ZrTi3O8 (space group Pm)
functional: DFT-r2SCAN
remark: doubtful: two programs disagree under PBEsol
k at 193 nm: 1.083

In2GaN3 (space group P31m), neutral N vacancy (next to 1 Ga and 3 In), 36-atom cell
functional: DFT-PBEsol
remark: doubtful
k at 193 nm: 1.206

SrAu4In (space group F-43m), K atom occupying a Sr lattice site, 25% K
functional: DFT-PBEsol
k at 193 nm: 1.496

GaN
functional: DFT-r2SCAN
remark: doubtful
k at 193 nm: 1.057

Yb6O6Se2S (space group P-31m)
functional: EV93
k at 193 nm: 1.179
n∞ (orientational average): 2.258
birefringence Δn (ne − no): -0.003

BaIrO3 (space group P63mc)
functional: DFT-PBEsol
remark: doubtful: two programs disagree under PBEsol
k at 193 nm: 1.058

InTaO4 (space group I41md)
functional: DFT-r2SCAN
remark: doubtful: two programs disagree under PBEsol
k at 193 nm: 1.372

graphite (C) (space group P63/mmc)
functional: DFT (LDA)
remark: doubtful
k at 193 nm: 0.505

rutile SnO2 (space group P42/mnm)
functional: DFT-PBEsol
remark: doubtful: two programs disagree under PBEsol
k at 193 nm: 0.870

SrTi3O7 (space group P21/m)
functional: DFT-PBEsol
remark: doubtful: two programs disagree under PBEsol
k at 193 nm: 1.094

KTaO3 (space group Pm-3m), As substituting for Ta, 25% As
functional: DFT-PBEsol
remark: doubtful: two programs disagree under PBEsol
k at 193 nm: 0.938